Simulation summary

Q: What does LDA on r²SCAN+rVV10 geometries give for the 180° polarization domain wall on (31-40) in wurtzite-structure CuI (stepped IDB* (a kink each 3½ cells), propagating through movement of those kinks, under -3% c-plane biaxial strain) (remark: not checked against measurements; a lower form on the path isn't counted)?
A: The wall energy is -20.8 mJ/m² and the E_a for one-step motion of the whole domain wall, per unit area is 61.1 mJ/m².

Task: estimate the PBEsol result for the 180° (010) wall between ferroelectric domains of Pca21 orthorhombic ZrO₂ (-1% biaxial strain across the polar axis, wall with polar layers in register and the tetragonal pattern reversed (locally Pbca)) (remark: not checked against measurements).
Answer: wall energy -34 mJ/m², areal energy barrier for the whole domain wall to move by one step, oxygen not leaving its cation tetrahedron 399.4 mJ/m² and polarization change across the domain wall, O staying in its cation tetrahedron 115.4 μC/cm²

Task: estimate the HSE06 on r²SCAN+rVV10 geometries result for the 180° polarization domain wall on (31-40) in wurtzite-structure MgSe (IDB* with kinks 3.5 u.c. apart, migration step = shift of the existing kinks) (remark: not checked against measurements).
Answer: wall energy 77.7 mJ/m² and E_a for one-step motion of the whole domain wall, per unit area 44.8 mJ/m²

Q: What does r²SCAN+rVV10 give for the 180° (110) wall between ferroelectric domains of Pca21 orthorhombic Hf₀.₅Zr₀.₅O₂ (with the tetragonal pattern kept and the polar layers in register, cations ordered in planes that alternate along b) (remark: not checked against measurements)?
A: The wall energy is 338.7 mJ/m², the areal energy barrier for the whole domain wall to move by one step, oxygen not leaving its cation tetrahedron is 58.8 mJ/m², the threshold electric field for barrierless motion of the entire domain wall at 0 K (O stays in its cation tetrahedron) is 3.6 MV/cm, the polarization change across the domain wall, O staying in its cation tetrahedron is 108.1 μC/cm² and the wall-normal expansion is 1 pm.